Simulation summary

According to DFT (r2SCAN), Fe_Si at the Si core of the 90° Shockley partial dislocation in SiC (space group F-43m) (Burgers vector 1/6⟨112⟩, line along ⟨110⟩, glide plane (111), core structure: glide set, with the double-period reconstruction, one defect per 12.3 Å of line) has a shortest interatomic distance from Fe in the bulk crystal (charge state -1) of 2.00 Å, a Löwdin atomic charge on Fe in the bulk (q = -1) of 1.36 e and a local magnetic moment of Fe in the bulk host, charge state -1 (Hirshfeld partitioning) of 3.64 Bohr magnetons.
According to RPBE on r2SCAN geometries, an extra Ga atom in amorphous Cu50Zr50 (relaxed from the largest voids, mean over sites) (remark: not checked against measurements; a learned potential made the glass; other atoms move most in some hops) has a saddle-point energy of the lowest-barrier hop relative to bulk Ga of 0.24 eV.
According to DFT (r2SCAN), a Zn atom (bonded to 4 O at 1.90 to 2.02 Å) in a-InGaZnO (In:Ga:Zn = 1:3:6) (defect-free, quenched sample 8) (remark: such values missed their lab check; a learned potential made the glass) has a ⁶⁷Zn quadrupolar coupling constant C_Q of 14.7 MHz and an electric-field-gradient (EFG) asymmetry η of 0.38.
At the optB88-vdW on rev-vdW-DF2 geometries level, an ordered monolayer of the phosphonic acid C6H2F5O3P (R-PO(OH)2 → RPO3H* + ½ H2, R = pentafluorophenyl) on clean Ir(111) single-crystal surface (3.93 molecules per nm², 2 per cell) (remark: not checked against measurements; noisy by about 0.05 eV) shows a work function of the bare surface of 5.77 eV.
According to HSE06 on r2SCAN geometries, an O atom (bonded to 1 In, 1 Ga and 2 Zn at 1.87 to 2.32 Å) in a-InGaZnO (In:Ga:Zn = 1:3:2) (defect-free, quenched sample 8) (remark: such values missed their lab check; a learned potential made the glass; the sign means little, as η is near 1) has a ¹⁷O quadrupole coupling constant (C_Q) of -2.14 MHz.
According to PBEsol on HSE06 geometries, interstitial H (charge +1; 0.6 Å into the amorphous SiO2 from the interface; nearest its centre are H at 0.0 Å, O at 1.0 Å and O at 1.4 Å) in a stack of m-HfO2(001)/a-SiO2 heterostructure (remark: atoms' shifts narrowly missed their lab check; one small model of the interface) has a defect-induced initial-state O 1s CLS of a single atom at 2.6 Å from the centre of the defect of 0.56 eV, a defect-induced initial-state O 1s CLS of a single atom at 2.7 Å from the centre of the defect of 0.38 eV, a defect-induced initial-state O 1s CLS of a single atom at 2.8 Å from the centre of the defect of 0.40 eV, a defect-induced initial-state Si 2p CLS of a single atom at 2.8 Å from the centre of the defect of 0.48 eV, a defect-induced initial-state Hf 4f CLS of a single atom at 3.1 Å from the centre of the defect of 0.41 eV and a defect-induced initial-state O 1s CLS of a single atom at 3.1 Å from the centre of the defect of 0.32 eV.
At the DFT (r2SCAN) level, a Ga atom (bonded to 5 O; 3.27 Å from the defect) (the higher in coupling of 2 such) at an O vacancy (charge 0; the missing O was bonded to 3 Ga; nearest metals Ga at 1.5 Å, Ga at 1.5 Å, Ga at 2.4 Å, Ga at 2.9 Å and Ga at 3.3 Å) in amorphous ternary oxide containing gallium and zinc in a mole ratio of 5 to 1 (remark: such values missed their lab check; a learned potential made the glass) shows a ⁷¹Ga quadrupole coupling C_Q (eQV_zz/h) of 21.0 MHz and an electric-field-gradient (EFG) asymmetry η of 0.75.
According to DFT (r2SCAN), one impact of a neutral 50 eV Ar atom on bare Si0.5Ge0.5(100), with buckled dimers (p(2×2)) (incident at 30° from the normal, on a line that passes 1.60 Å from Ge 1.5 Å below the top and 0.75 Å from Ge 2.9 Å below the top, slab at 0 K, at the moment of the greatest force on the projectile) (remark: not checked against measurements; one trajectory, not a mean) has a system potential energy measured from that of the unperturbed target and the free projectile of 26.15 eV.
According to optB88-vdW//rev-vdW-DF2, Si2Cl6 on nickel-terminated δ-Ni2Si(100) (axes b < a < c) with a pre-existing CO coverage of 3.8 per nm² (1.05 nm² cell) (remark: the same calculation in rev-vdW-DF2 missed its lab check on clean surfaces; it binds differently on the clean surface) has an adsorption energy difference from the bare surface (positive if weaker) of 0.29 eV.
At the PBEsol on r2SCAN geometries level, Co incorporated on the Ti sublattice in TiSi (space group Pnma) shows a magnetic moment on the Co atom of 0 Bohr magnetons.
At the r2SCAN+rVV10 level, the band of the symmetric C-H stretch of CH3 bonded to Si (3 modes per cell) at the reacting site before the step SiMe3* → SiMe2* + Me* (earlier: SiMe3(NMe2) dissociates at its bond to NMe2) on uncovered (111) face of aluminum (1.1 nm² cell) (remark: not checked against measurements) shows an IR intensity per cell from the dynamic dipole normal to the surface of 16 km/mol.
At the DFT (r2SCAN) level, a Ni interstitial defect complexed with a substitutional S impurity in Si (in its lowest form at each charge) shows a (2+/+) CTL above the VBM of 0.16 eV, a linear pressure coefficient of ε(+2/+1) − E_VBM of -7 meV/GPa and a shift per unit pressure of the (+2/+1) trap depth measured from the conduction band edge, EC − ET of -11 meV/GPa.